DFT results

Within DFT-LDA, arsenic tritelluride (space group R-3c) (remark: doubtful: it includes the strain energy of another functional's geometry) is found to have a ΔH_f of 0.14 eV/atom. Measurements on As2Te3 (monoclinic, C2/m) find a formation enthalpy of -37.7 kJ/mol (298.15 K). SrCo2SiGe (space group I4mm) was studied in r²SCAN, where its ΔH_f equals -0.41 eV/atom. vanadium digermanide (space group I4/mmm) was studied in PET-OMat-S (machine-learned potential), where its ΔH_f equals -0.11 eV/atom. YAu3B2 (space group P6/mmm) was studied in vdW-DF2, where its ΔH_f equals 0.31 eV/atom. Within rev-vdW-DF2, CuBiO2 (space group Pma2) is found to have a ΔH_f of -0.83 eV/atom. Within PET-OMat-S (machine-learned potential), LiTiSe2 (space group R-3m) is found to have a ΔH_f of -1.20 eV/atom. Within optB88-vdW, Ga2TeSe4 (space group C2/m) (remark: doubtful: it includes the strain energy of another functional's geometry) is found to have a ΔH_f of -0.40 eV/atom. Within MACE-MPA-0 (machine-learned potential), InGa2AlAs4 (space group I-4) is found to have a ΔH_f of -0.34 eV/atom.